DFT results

Formula, Symmetry, Case, lab value, Theory, Remark, Result
HfZr₂CN₂, Immm, "(001)-oriented surface, t_film = 19.6 Å", -, vdW-DF-cx, -, average DOS within approximately ±0.2 eV of the Fermi level 0.284 states/eV per atom
NaSbO₂, C2/c, "(001)-oriented surface, t_film = 8.7 Å", -, HSE06@PBE, -, electron affinity (EA) 2.47 eV
diamond (C), -, "neutral V(C), 54-atom supercell, elemental reference states", "C (graphite, P63/mmc): vacancy formation energy 7 eV (experimental estimate)", GFN1-xTB (tight binding), -, defect formation energy 7.33 eV
GeSb2SeTe3, R3m, "neutral Ge interstitial, 28-atom cell, from the pure elements", -, rev-vdW-DF2, -, defect formation energy 1.64 eV
antiperovskite Li₃OCl, -, -, -, GGA-PBEsol, -, theoretical largest energy gap near the Fermi level 4.754 eV; theoretical highest occupied to lowest unoccupied eigenvalue gap 4.754 eV
YGa₃, P6₃/mmc, "(0001)-oriented surface, t_film = 6.8 Å", -, GGA-PBE, -, WF 3.51 eV
IrCoGeSi, -, "(100) film, about 14 Å thick (on the ordered crystal's own axes), with Ta for the outermost Ge", -, RPBE, -, WF 3.91 eV
SrCaVTaO6, Pmmm, -, -, GGA-PBE, doubtful: the cell and its end members may not have kept one structure, Sr₂VTaO₆–Ca₂VTaO₆ mixing energy (P4/mmm endmembers as reference) 1.244 meV atom⁻¹